First-principles data

## the reaction cyclo[CH(O)CHCH2CHCHCH]* → cyclo[CCH(O)CHCH2CHCH]* + H* on Ir(211)
r²SCAN+rVV10//rev-vdW-DF2 results
remark: the same calculation in rev-vdW-DF2 missed its lab check
forward barrier E_a,fwd, referenced to the adsorbed reactant: 0.84 eV

## α-cristobalite SiO2(101) with 2.4 OSiMe3 and 2.4 OH per nm², C atom (in C4F6; bonded to F and 2 C, and to Si of the surface) of reacted hexafluorobutadiene (turned into C5H3F6 (with CH3 from the slab, on Si)), coverage 0.61 per nm²
r²SCAN on r²SCAN+rVV10 geometries results
remark: one of several forms of this termination; other products may be lower
ground-state Bader charge of C: 0.06 e
q_Bader(C) with the core hole (hole charge included): -0.64 e
core-hole-induced increase in the adsorbate's Bader electron count (overestimates CT): 0.35

## detachment of the C(CH₂CH₂)CHCHCHCHCH ring from Ru(cyclo[C(CH₂CH₂)CHCHCHCHCH])(CH₂CHCHCH₂)* on Ru(101̄5), with the ring and Ru(CH₂CHCHCH₂) both remaining adsorbed
optB88-vdW//rev-vdW-DF2 results
remark: the same calculation in rev-vdW-DF2 missed its lab check; a bond is so stretched that an adsorbate may be little more than its pieces; the barrier may be too low, as DFT didn't follow the whole path
forward barrier E_a,fwd, referenced to the adsorbed reactant: 0.32 eV

## zincblende GaAs in F4̄3m, No. 216, P(Ga) defect
r2SCAN results
d_min(P–As), q = 0: 2.43 Å
magnitude of the P displacement from its lattice site for defect charge 0: 0.20 Å

## amorphous multicomponent oxide with In, Ga and Zn cations in a mole ratio of 2:2:1, O atom (bonded to 1 In, 1 Ga and 1 Zn; 3.89 Å from the defect) at interstitial H (charge +1; as a hydroxyl; nearest metals Ga at 2.4 Å, In at 2.5 Å, Ga at 2.5 Å, Zn at 2.6 Å and Ga at 2.9 Å)
HSE06 on r²SCAN geometries results
remark: such values missed their lab check; a learned potential made the glass
electric quadrupole coupling constant C_Q of the O-17 nucleus: 3.93 MHz

## vacant O site near the junction of SiO₂ with the (110) surface of Si, layer: amorphous SiO₂, distance from interface 2: 4.7 Å, bonded atoms: 2 Si
r2SCAN results
remark: one site in one model; shallow levels aren't counted
thermodynamically stable charge state across the entire band gap of Si: 0.00 e

## H at the coincidence interface of Cu(111) with two sheets of graphene, one solute atom per 0.66 nm², matched at 12:13 surface cells, rotated by 16.1°, graphene strained by -1.5% and -1.5%
r²SCAN+rVV10 results
remark: the same calculation in r2SCAN missed its lab check; an idealized interface, with no sites tried inside the graphene
change in Griffith work of interfacial separation per solute atom (Rice-Wang, negative if embrittling), solute on the copper fracture surface: -0.09 eV
solute-induced change in work of separation, with the solute on the Cu side after fracture: -0.02 J m⁻²

## diamond cubic Si in Fd3̄m, No. 227, Ptᵢ defect
HSE06 results
remark: this charge state isn't settled
d_min(Pt–Si), q = +2: 2.36 Å
d_min(Pt–Si), q = +1: 2.39 Å